DFT results

- Cu2CaGeTe4 (I-42m, no. 121): PET-OMAD-S (machine-learned potential) wavenumber of the lowest-lying optical phonon at the Brillouin zone centre (negative if imaginary) 17.53 cm-1
- Cs2LiInF6 (P-3m1, no. 164), [11-20], [0001] shear strain component = +0.75%: r²SCAN wavenumber of the lowest-lying optical phonon at the Brillouin zone centre (negative if imaginary) 44.21 cm-1